PBEsol predicts that the band of the Si-Si stretch of SiH2 bonded to two Si (mixed with the motion of the slab's own bonds; Si-Si stretch of SiH2 bonded to Si; one mode per cell) at the reacting site after the step Si2H6(g) → Si2H5* + H* (at the two atoms of one dimer (bare Si and bare Si)) on pristine Si(001)(2×1) (2.4 nm² cell) (remark: not checked against measurements; the product may have lower forms) has an infrared intensity (per cell, field normal to the surface) of 0.1 km/mol.

r²SCAN+rVV10 predicts that the band of the bend of OH bonded to Hf and Si (mixed with the Si-O stretch of O bonded to Hf and Si; the higher in wavenumber of 2 such; one mode per cell) at the reacting site before the step O-H* + (O)2HfCl2* → (O)3HfCl* + HCl (earlier: HfCl4 binds at O-H and loses Cl as HCl, then the grafted group loses Cl as HCl to another O-H) on amorphous SiO₂ with 4.1 OH/nm² (1.5 nm² cell) (remark: not checked against measurements; one small patch, and a learned potential made the glass) has an infrared intensity (per cell, field normal to the surface) of 80 km/mol.